Simulation summary

Mn3Cu4Ge2 (10-10) surface (P-62m, hexagonal), 17.9-Å-thick slab | HISS | calculated electronic band gap: 0.00 eV
Pt7Pd (Fm-3m), Al substituting for Pt (next to 12 Pt), 1 in 28 | PBEsol+DMFT | largest screened d-shell local moment in the paramagnetic phase: 0.089 μB | maximum instantaneous local moment of a d shell: 0.784 μB
Mg5Zn2In (Fmmm), neutral Mg interstitial, 32-atom cell | r2SCAN meta-GGA | density of states within about 0.4 eV of the Fermi energy: 0.361 states/eV per atom
MgSc4Ir2Cu (R-3m, rhombohedral), neutral Cu vacancy, 32-atom supercell, referenced to the pure elements | MACE-MPA-0 (machine-learned potential) | formation enthalpy: 0.56 eV